Crystal, Symmetry, Case, Theory, Remark, Result
the gas-phase dissociation Ti(NH2)⁻ → Ti⁻ + NH2, -, -, ωB97M-V//ωB97X-D3(BJ), not checked against measurements, dissociation energy (T = 0 K) 3.94 eV
low-density a-InGaZnO4 model with ρ = 4.75 g·cm⁻³, -, "O atom (bonded to 1 In, 1 Ga and 1 Zn at 1.80 to 2.07 Å), defect-free quenched configuration #1", LAK on r2SCAN geometries, such values missed their lab check; a learned potential made the glass, ¹⁷O quadrupole coupling constant (C_Q) 4.66 MHz
unsupported (011) nanosheet comprising 8 cationic layers of orthorhombic Pca21-Hf0.5Zr0.5O2, -, "polar axis c, Hf and Zr in alternate planes, with 1 × (O²⁻ added on the positive face and O²⁻ taken off on the negative face) per 37 Å² cell", r2SCAN+rVV10, not checked against measurements; it may have no barrier to the lower form; only metastable, vacuum level of the positively polarized surface relative to the negatively polarized surface 1.46 eV
"Si(100)-(2×1), with one H on each dimer atom", -, "reaction Si-H* + MoOF4 → Si-F* + MoHOF3, 1.18 nm² cell, gas at 10 Pa", transition-state theory on r2SCAN+rVV10, this method missed its lab check on sticking probabilities, "log kb (base 10, backward reaction, s⁻¹) at 250 °C 5.9; log10 of the reactive sticking coefficient at 250 °C -8.5"
amorphous SiO2 network, -, "one HF molecule, at the bottleneck of one simulation cell, within a ring of 9 Si and 9 O, centered 2.19 Å from the nearest atom of the unperturbed glass, shortest contact H···O 1.76 Å", PBE0-D3(BJ) on r2SCAN+rVV10 geometries, not checked against measurements; a learned potential made the glass, "activation energy of permeability (peak of the lowest-barrier path across the glass, gas-phase reference) 0.18 eV; overall diffusion barrier along the optimal minimum-energy path (MEP) through the glass, referenced to the lowest-energy site 0.59 eV"
RuAl6, Cmcm, "r2SCAN structure, axes b < a < c", r2SCAN + SOC + Boltzmann transport with a constant mean free path, the same calculation in r2SCAN missed its lab check; so anisotropic that a polycrystal's value can lie far from the mean, Hall carrier density at 295 K from the absolute value of the average Hall coefficient 2.34 ×10²² cm⁻³; ratio of Hall mobility to mean free path (in nm) at 295 K 1.07 cm2/V·s
hydroxylated m-HfO2(-111) with terminal and bridging OH coverages of 2.3 and 2.3 nm⁻², -, "surface Hf atom (bonded to 6 O, and to Cl of the adsorbate; 1.7 Å below the adsorbate-free surface's top heavy atom; one of 2 alike) beside the adsorbed product of the step O-H* + HfCl4 → O-HfCl3* + HCl, surface coverage 0.76 nm⁻²", r2SCAN ΔSCF on r2SCAN+rVV10 geometries, "its lab check passed, but had no case like this; its calibration, in a metal, may not carry over; the product may have lower forms; less sure for a transition metal in a compound", BE(Hf 4f7/2) relative to E_vac of the surface prior to adsorption (single-line experimental calibration) 21.47 eV
an isolated pair of neutral Sr and Cd atoms, -, "lowest electronic state found, relative to the separate atoms", scalar-relativistic CCSD(T), not checked against measurements, interaction energy at a separation of 3 Å 0.461 eV; interaction energy at a separation of 3.25 Å 0.183 eV; interaction energy at a separation of 3.5 Å 0.047 eV